Simulation summary

Compound & System & Theory & Remark & Result \\
\hline
a-InGaZnO$_{4}$ obtained at a quenching rate of 3 K ps⁻¹ & Zn atom (bonded to 4 O; 3.72 Å from the defect) at an O vacancy holding one H (charge +1; as H on metal; the missing O was bonded to 1 Ga and 2 Zn; nearest metals Ga at 1.5 Å, Zn at 2.0 Å, Zn at 2.6 Å, Ga at 2.9 Å and Ga at 2.9 Å) & r2SCAN & such values missed their lab check; a learned potential made the glass; includes a lasting rearrangement of the glass & zinc-67 quadrupolar coupling C_Q 26.6 MHz; electric field gradient asymmetry parameter 0.52 \\
a-In–Ga–Zn–O with cation ratio In:Ga:Zn = 1:3:6 & Zn atom (bonded to 4 O; 3.61 Å from the defect) at interstitial H (charge +1; as a hydroxyl; nearest metals Zn at 2.5 Å, Zn at 2.5 Å, In at 2.7 Å, Ga at 2.9 Å and Zn at 3.0 Å) & LAK on r2SCAN geometries & such values missed their lab check; a learned potential made the glass; the structure isn't a minimum in HSE06 & zinc-67 quadrupolar coupling C_Q 18.3 MHz \\